DFT results

According to MACE-MPA-0 (machine-learned potential), HfGeSi2O8 [P3m1] has a heat of formation of -2.7 eV per atom.
At the PBEsol level, Ga2MnTa [Cmmm] shows a heat of formation of -0.1 eV per atom.
According to SevenNet-0 (machine-learned potential), ordered GaP0.8As0.2 [I-4m2] has a heat of formation of -0.4 eV per atom.
According to PBEsol, YSc2N3 [C2/c] has a heat of formation of -2.0 eV per atom.
At the PBEsol level, a sheet of FeOCl (remark: not the ground state) shows a heat of formation of -1.0 eV per atom.
According to PBEsol, ordered Sn0.5Ge0.5 [I-4m2] has a heat of formation of 0.1 eV per atom.
At the PBE level, GeO3Sn [R32] shows a heat of formation of -1.1 eV per atom.
According to PBE, InN6Sc4Y [C2/m] (remark: doubtful: it includes the strain energy of another functional's geometry) has a heat of formation of -1.5 eV per atom.